Computed values

- amorphous-phase In2O3, O atom (bonded to 4 In at 2.06 to 2.40 Å), defect-free, quenched sample 2: r2SCAN with semicore states (remark: such values missed their lab check; a learned potential made the glass) quadrupole coupling C_Q of ¹⁷O -2.22 MHz
- BaSnO3 in its perovskite form, (110) film at +2% biaxial strain, space group Cmmm, pseudocubic axes a ≤ b: PBEsol on r2SCAN+rVV10 geometries (remark: not checked against measurements) mean Born effective charge of Ba along a 2.76 e, mean Born effective charge of Ba along b 2.76 e, mean Born effective charge of Ba along c 2.75 e, mean Born effective charge of Sn along a 4.46 e, mean Born effective charge of Sn along b 4.47 e, mean Born effective charge of Sn along c 4.50 e
- H–Ne pair (neutral atoms, isolated), lowest electronic state found, head-on collision, by centre-of-mass energy: scalar-relativistic ωB97M-V (remark: not checked against measurements) distance of closest approach (at 1000 eV) 0.0887 Å
- a-In–Ga–Zn–O with cation ratio In:Ga:Zn = 4:1:1, O atom (bonded to 4 In; 3.36 Å from the defect) at an O vacancy holding one H (charge -1; as H on metal; the missing O was bonded to 3 In and 1 Zn; nearest metals Ga at 1.7 Å, In at 1.7 Å, In at 2.5 Å, In at 2.9 Å and Zn at 3.2 Å): r²SCAN (remark: not checked against measurements; a learned potential made the glass; metals trap two of the electrons, and in HSE06 such forms are almost never as stable as charge +1; without the cell's charged background, about 0.2 eV higher per unit of positive charge; with the core hole its sign may differ) initial-state O 1s binding-energy shift (relative to its element's mean in the defect-free film) -0.24 eV, initial-state O 1s binding-energy shift (relative to the same atom without the defect) 0.00 eV
- diamond cubic Si, substitutional S dopant paired with a Ni interstitial defect (S_Si–Ni_i), net spin 1 μB at charge +1 and 0 μB at charge 0, in a metastable form at charge +1: HISS (remark: it has rearranged away from the named sites) mass-weighted displacement ΔQ between the charge states (+1/0) 2.79 amu^½ Å, largest displacement of an atom between the charge states (+1/0) 0.28 Å
- the gas-phase reaction Mo(NtBu)2(OiPr)2 → Mo(NtBu)2(OiPr) + OiPr: PBE0-D3(BJ) Mo-O distance to the leaving ligand in the reactant 1.887 Å, total Wiberg-Mayer bond order to the leaving ligand 0.81, relaxed force constant of the bond that breaks 357 N/m, Bader charge on the leaving ligand in the reactant -0.56 e, electronic dissociation energy to unrelaxed fragments 414 kJ/mol
- bare W(110) surface, Mo(CO)6 adsorbed, 1.13 nm² cell, gas at 10 Pa: transition-state theory on rev-vdW-DF2//r2SCAN+rVV10 (remark: this method missed its lab check on desorption; the adsorbed molecule has a nearly broken bond) log10 of the equilibrium fractional coverage by the intact molecule, ignoring reactions (250 °C) 0.0
- initially bare InP(110), after adsorbing 8.2 HCl per nm², 1.47 nm² cell: r2SCAN+rVV10 (remark: a rebuilt layer, which a real surface needn't reach) mean Bader charge (added Cl bonded to 1 In) -0.61 e, mean Cl-In bond length (added Cl bonded to 1 In) 2.365 Å
- a 5-layer stack of WSe2 in AbA BcB AbA CaC AbA stacking, sites lettered from the bottom, anions in capitals: rev-vdW-DF2 with spin-orbit coupling (remark: not checked against measurements) mean electrostatic potential at layer 2's atoms minus layer 1's (from the bottom) -40.2 mV, mean electrostatic potential at layer 3's atoms minus layer 2's (from the bottom) 50.8 mV, mean electrostatic potential at layer 4's atoms minus layer 3's (from the bottom) 51.2 mV, mean electrostatic potential at layer 5's atoms minus layer 4's (from the bottom) -59.7 mV
- amorphous Al3O3N, one Ar atom: transition-state theory on r2SCAN+rVV10 (remark: not checked against measurements; a learned potential made the glass; uncertain by an order of magnitude or more; a real film may be far more permeable; in some cells one of the path's saddles is unconfirmed, so the barrier may be too low, or a lower path may be missing) log10 of the permeability in mol/(m s Pa) (dilute gas, 25 °C, median over 5 cells) -108.2, log10 of the permeability in mol/(m s Pa) (dilute gas, 200 °C, median over 5 cells) -73.5, log10 of the permeability in mol/(m s Pa) (dilute gas, 400 °C, median over 5 cells) -55.8
- amorphous SiO2 with 4.1 OH groups/nm², C atom (in a molecule with no bond to the surface; bonded to O and 2 C; one of 2 alike) of intact adsorbed hexafluoroacetylacetone (enol), coverage 0.69 per nm²: PBEsol ΔSCF on r2SCAN+rVV10 geometries (remark: its lab check passed, but had no case like this; one small patch, and a learned potential made the glass; the surface is metastable, as it has a lower form) core-level C 1s binding energy (from the vacuum level of the adsorbate-free surface, calibrated to one measured line) 293.63 eV
- As–Sn pair (neutral atoms, isolated), lowest electronic state found, the interaction energy over the bare nuclei's repulsion: scalar-relativistic r2SCAN (remark: not checked against measurements) screening function (1.3 Å apart) 0.00258, screening function (1.4 Å apart) 0.00177, screening function (1.5 Å apart) 0.00119, screening function (1.6 Å apart) 0.000755, screening function (1.8 Å apart) 0.000197, screening function (2 Å apart) -9.04e-05
- the reaction cyclo[CCCH2CH2CCH(O)CH2CH2]* → cyclo[CCCH2CH2CH(O)CCHCH2]* + H* on Ir(211): harmonic transition-state theory on r2SCAN+rVV10//rev-vdW-DF2 (remark: the same calculation in rev-vdW-DF2 missed its lab check on barriers) log10 of the forward rate constant in s⁻¹ (200 °C) 8.8, log10 of the forward rate constant in s⁻¹ (300 °C) 9.6, log10 of the forward rate constant in s⁻¹ (400 °C) 10.2, log10 of the backward rate constant in s⁻¹ (300 °C, per site at unit coverages) 2.9
- a shorted capacitor of wurtzite Al0.67Sc0.33N (0001) between Mo(110) electrodes, 8 cation planes thick, ordered alloy with zigzag chains of the rarer cation, bcc Mo strained to fit the film, abrupt single-domain model, with 1 N added for each outermost cation at its top interface, polarized toward the top interface: RPBE on r2SCAN+rVV10 geometries (remark: the same calculation in HSE06 missed its lab check) electron barrier (interface that the polarization points away from) 0.98 eV, electron barrier (interface that the polarization points toward) 1.85 eV, hole barrier (interface that the polarization points away from) 2.09 eV, hole barrier (interface that the polarization points toward) 1.22 eV
- benzene adsorbed on 4H-SiC(0001), with one OH on each top Si atom, coverage 1.02 per nm², intact: r2SCAN+rVV10 (remark: an idealized termination) deformation energy of the surface 0.02 eV, deformation energy of the adsorbate 0.00 eV, interaction energy of the deformed adsorbate and surface -0.47 eV, nonlocal dispersion term of the adsorption energy -0.30 eV
- Ni(tmeda)Cl2* + AlH(CH3)2* → Ni(tmeda)Cl* + AlH(CH3)2Cl* on the Al/Ni-terminated NiAl(110) surface, tmeda: tetramethylethylenediamine: harmonic transition-state theory on RPBE//rev-vdW-DF2 (remark: only an estimate, as no saddle converged; further bonds break past the saddle) log10 of the forward rate constant in s⁻¹ (200 °C, per site at unit coverages) 4.2, log10 of the forward rate constant in s⁻¹ (300 °C, per site at unit coverages) 5.4, log10 of the forward rate constant in s⁻¹ (400 °C, per site at unit coverages) 6.3, log10 of the backward rate constant in s⁻¹ (300 °C, per site at unit coverages) 2.3
- gaseous InMe(NMe2)2, name: bis(dimethylamido)(methyl)indium: binary-encounter-Bethe (BEB) theory on Hartree-Fock orbitals with an ωB97M-V threshold (remark: not checked against measurements) peak total electron-impact ionization cross section 22.8 Å², electron energy at the peak of the ionization cross section 76 eV
- an α-In2Se3-type monolayer of Ga2Se3, at -1% biaxial strain, in a form with sixfold metals and the middle anion centred (AbCaB), on the polar form's lattice: HSE06 on r2SCAN+rVV10 geometries (remark: not checked against measurements) energy relative to the polar form 468.04 meV per 5-atom cell
- Ti(OtBu)4 adsorbed on bare C54-TiSi2(001), coverage 0.64 per nm², intact: r2SCAN+rVV10 (remark: partly dissociated, with a bond stretched by over 18%; the thin slab distorts; the surface is metastable, as it has a lower form) largest change in C-C bond length on adsorption 0.022 Å
- a-In–Ga–Zn–O with cation ratio In:Ga:Zn = 1:3:6, O atom (bonded to 1 In and 3 Zn; 3.42 Å from the defect) at an O vacancy (charge 0; the missing O was bonded to 1 In, 1 Ga and 2 Zn; nearest metals Ga at 1.7 Å, Zn at 1.7 Å, Zn at 1.9 Å, In at 2.8 Å and Ga at 3.5 Å): r²SCAN (remark: such values missed their lab check; a learned potential made the glass) quadrupole coupling C_Q of ¹⁷O 3.66 MHz, field-gradient asymmetry η 0.69
- gas-phase dissociative ionization e⁻ + Mg(NH2)(NEt2) → Mg(NH2)⁺ + NEt2 + 2 e⁻: B2GP-PLYP-D3(BJ)//ωB97X-D3(BJ) (remark: not checked against measurements) thermochemical threshold energy at 0 K 10.17 eV
- the reaction Cu(cod)* + O* → Cu(cyclo[CH2CH2CHCHCH2CHCHCH])* + OH* on Cu(111), cod: 1,5-cyclooctadiene: rev-vdW-DF2 (remark: this method missed its lab check; a lower minimum lies just before the saddle) activation barrier from the separately adsorbed reactants 0.65 eV
- the gas-phase dissociative ionization e⁻ + CF2I2 → CF2I⁺ + I + 2 e⁻: CCSD(T)//ωB97X-D3(BJ) thermochemical threshold energy at 0 K 10.05 eV
- a-In–Ga–Zn–O with cation ratio In:Ga:Zn = 2:1:3, O atom (bonded to 2 In and 2 Zn; 3.69 Å from the defect) at interstitial H (charge -1; as a hydroxyl; nearest metals Zn at 2.4 Å, Zn at 2.6 Å, In at 2.7 Å, In at 2.7 Å and Zn at 2.8 Å): LAK on r2SCAN geometries (remark: such values missed their lab check; a learned potential made the glass; it may ionize in a larger cell; metals trap two of the electrons, and in HSE06 such forms are almost never as stable as charge +1; includes a lasting rearrangement of the glass) quadrupole coupling C_Q of ¹⁷O 3.17 MHz
- oxygen vacancy in amorphous Ga–Zn–O (Ga:Zn = 5:1), 174-atom sample no. 2, Fermi level at the conduction band minimum, against ½O2: r²SCAN (remark: a learned potential made the glass; not checked against measurements) lowest formation energy plus long-range migration barrier (charge +2) 4.87 eV
- B4 OZn, Ge substituting for Zn (Ge_Zn), charge +2, no free-carrier scattering, 1e20 defects/cm³: PBEsol (partly with r2SCAN force constants) + T-matrix and Boltzmann transport (remark: the same calculation in r2SCAN missed its lab check on dopants that give free carriers; the defect's scattering is probably a little low; the longest shear waves are probably too slow) mean phonon-defect scattering rate (0.5 THz) 0.016 ns⁻¹, mean phonon-defect scattering rate (1 THz) 0.27 ns⁻¹
- CHNH2* → CNH2* + H* on the Al-terminated θ-CuAl2(001) surface: r2SCAN+rVV10//rev-vdW-DF2 (remark: not checked against measurements) reaction energy (each species adsorbed separately) 1.51 eV
- amorphous Si4O5N2, one N2 molecule: transition-state theory on rev-vdW-DF2 on r2SCAN+rVV10 geometries (remark: not checked against measurements; a learned potential made the glass; uncertain by an order of magnitude or more; a real film may be far more permeable) log10 of the permeability in mol/(m s Pa) (dilute gas, 25 °C, median over 5 cells) -45.7, log10 of the permeability in mol/(m s Pa) (dilute gas, 200 °C, median over 5 cells) -34.4, log10 of the permeability in mol/(m s Pa) (dilute gas, 400 °C, median over 5 cells) -28.6, log10 of the permeability in mol/(m s Pa) (dilute gas, 900 °C, median over 5 cells) -22.7
- diffusion of the Co vacancy along the coincidence interface of B20 CoSi(001) with bcc Ta(110), matched at 6:15 surface cells, rotated by 1°, Ta strained by 2.7% and -3.2%: GGA-PBEsol (remark: the same calculation in r2SCAN missed its lab check; an idealized interface; not relaxed in its magnetic state; the interface was relaxed in a higher electronic state) migration barrier (along [100]) 3.15 eV, migration barrier (along [010]) 3.15 eV
- H2 on Cl/Mo(110) at an Cl precoverage of 8.9 atoms/nm², 1.12 nm² cell: r2SCAN+rVV10//rev-vdW-DF2 (remark: the same calculation in rev-vdW-DF2 missed its lab check on clean surfaces; it may split as it lands; it binds differently on the clean surface) change in adsorption energy from the clean surface (positive if weaker) 0.44 eV
- SiF4 on clean AlN(10-10), coverage 1.08 per nm², intact: r2SCAN+rVV10 (remark: at best metastable, as a reacted form is lower in r2SCAN+rVV10) deformation energy of the surface 0.04 eV, deformation energy of the adsorbate 0.08 eV, interaction energy of the deformed adsorbate and surface -0.88 eV, nonlocal dispersion term of the adsorption energy -0.24 eV, zero-point energy change on adsorption 0.02 eV, highest harmonic wavenumber of the adsorbate 1065 cm-1
- gaseous Me2SO, name: dimethyl sulfoxide: ωB97X-D3(BJ) Hirshfeld charge on each CH3 group 0.05 e, Hirshfeld charge on the S atom 0.29 e, Hirshfeld charge on the O atom -0.39 e